- gaseous FeF2(CO)4⁺, sextet, cation of: tetracarbonyldifluoroiron: ωB97M-V//ωB97X-D3(BJ) (remark: a ground state's spin is unsure) electronic spin-splitting energy, E(S = 1/2) − E(S = 5/2) 0.32 eV